Simulation summary

1. zinc-blende indium phosphide in F-43m, cubic, Sb_P center, chemical potentials referenced to the elemental phases: rev-vdW-DF2 with HSE06 band edges (remark: not checked against measurements) formation energy with Fermi level in mid gap 0.77 eV, most stable charge with Fermi level in mid gap 0.00 e
2. gas-phase reaction TeH(OEt) → Te + EtOH: transition-state theory on r2SCAN-D4//PBE0-D3(BJ) (remark: not checked against measurements; the products need a change of spin) log10 of the high-pressure rate constant in s⁻¹ (200 °C) -3.4, log10 of the high-pressure rate constant in s⁻¹ (300 °C) -0.5, log10 of the high-pressure rate constant in s⁻¹ (400 °C) 1.5
3. interstitial O at the Σ5 (310)[001] symmetric tilt grain boundary in L12 Al3Sc, one solute atom per 1.06 nm²: RPBE (remark: not checked against measurements) segregation energy from an interstitial site in bulk Al3Sc (negative if bound) (most stable site) -0.80 eV
4. gas-phase reaction Hf(CH3)2Cp2 + SiH3OH → Hf(OSiH3)(CH3)Cp2 + CH4, second reactant: a molecular model of a lone silanol, in its smallest model; surface modeled: silica: PW6B95-D3(BJ)//ωB97X-D3(BJ) (remark: not checked against measurements) activation enthalpy at 298 K (from separated reactants, singlet path) 6.5 kJ/mol
5. gaseous SnF2(OH), name: difluoro(hydroxo)tin: binary-encounter-Bethe (BEB) theory on Hartree-Fock orbitals with an ωB97M-V threshold (remark: not checked against measurements) total electron-impact ionization cross section at 12 eV 0.0944 Å², total electron-impact ionization cross section at 15 eV 0.308 Å², total electron-impact ionization cross section at 20 eV 1.26 Å², total electron-impact ionization cross section at 30 eV 3.37 Å², total electron-impact ionization cross section at 50 eV 5.46 Å², total electron-impact ionization cross section at 70 eV 6.27 Å²
6. Si-O bond breaking on silicon (modeled by the cluster SiH2(SiH3)-OH) by an aqueous HF etchant, with 3 extra explicit water molecules and 1 M etchant, via an associative route: ωB97M-V/SMD//B3LYP-D4 (remark: this method missed its lab check) gas-phase electronic part of the Gibbs energy barrier at 25 °C 50.4 kJ/mol, continuum solvation part of the Gibbs energy barrier at 25 °C -51.1 kJ/mol, zero-point part of the Gibbs energy barrier at 25 °C 9.6 kJ/mol, thermal enthalpy part of the Gibbs energy barrier at 25 °C -1.4 kJ/mol, entropic (-TΔS) part of the Gibbs energy barrier at 25 °C 49.9 kJ/mol
7. aqueous equilibrium [Bi(H2O)8]³⁺ + C2H4O7P2⁴⁻ ⇌ [Bi(C2H5O7P2)(OH)(H2O)4]⁻ + 3 H2O, ligand, in any protonation state: 1-hydroxyethane-1,1-diphosphonate: PBE0-D3(BJ)/SMD//B3LYP-D4 with 12 explicit outer waters (remark: the same calculation in ωB97M-V/SMD missed its lab check; the method's mean absolute error on like measurements is 2.2 log units) log10 of the binding constant at 25 °C 23.3
8. trifluoroacetylacetone (enol) adsorbed on Ru(0001), with a quarter layer of O in hcp hollows (2×2), not dissociated, surface concentration 0.99E14 cm-2: vdW-DF2 (remark: not checked against measurements) adsorption energy (negative if bound) -0.31 eV